First-principles data

## orthorhombic ZrPtNi2Pd2 (Imm2)
DFT (PBEsol) results
density of states N(E) averaged over approximately EF ± 0.4 eV: 0.969 states/eV per atom
VRH shear modulus G: 88.51 GPa
Hill Young's modulus EH: 233.4 GPa
highest zone-center phonon frequency of the computed cell: 369.2 cm^-1
Poisson's ratio νH in the Hill approximation: 0.319
vL (polycrystal): 5.257 km/s

## CaBe2Ge2-type SrPd2Sb2
DFT (r2SCAN) results
mean atomic volume: 23.5 Å3/atom

## Ag4In (R-3m), (10-11) surface, 10.3 Å film
DFT (PBEsol) results
surface energy: 0.73 J m-2

## orthorhombic CaAg2SiSe4 (I222)
SevenNet-0 (machine-learned potential) results
VRH shear modulus G: 6.77 GPa
Hill Young's modulus EH: 18.98 GPa
Poisson's ratio νH in the Hill approximation: 0.402
vL (polycrystal): 2.878 km/s
transverse elastic wave velocity in the polycrystal: 1.165 km/s
Debye temperature ΘD from the average sound velocity: 134.4 K

## tetragonal Ti2Fe (I4/mmm), (110)-oriented surface, 12.5 Å thick film
rev-vdW-DF2 results
density of states N(E) averaged over approximately EF ± 0.2 eV: 0.981 states/eV per atom

## tetragonal LaY2In9 (P4/mmm), Zr_Y, 1 in every 4 substituted
r2SCAN+SOC results
density of states N(E) averaged over approximately EF ± 0.4 eV: 0.413 states/eV per atom

## TiNbCo4Al2 (P-4m2)
DFT (r2SCAN) results
cell parameter a: 3.538 Å
lattice parameter c: 8.045 Å

## CaZn4Al2 (I4/mmm), neutral N interstitial, 28-atom cell
vdW-DF-cx results
density of states N(E) averaged over approximately EF ± 0.4 eV: 0.332 states/eV per atom

## La3Ag2Zn (P4/mmm), (110) surface, 5.3 Å film
DFT (r2SCAN) results
work function: 2.71 eV

## monoclinic SrYF5 (C2/c), Cd_Y, 1 in every 4 substituted
DFT (PBEsol) results
total spin magnetic moment of the cell: 1 μ_B
largest single-site spin moment (m_max): 0.164 μ_B

## rhombohedral Sc4C2F (R-3m)
SevenNet-l3i5 (machine-learned potential) results
remark: without LO-TO splitting
ω_max(Γ): 489 cm^-1

## monoclinic MoVS3Se (Cm), 2D slab, layer count 1
vdW-DF3-opt1 results
remark: doubtful
work function: 6.08 eV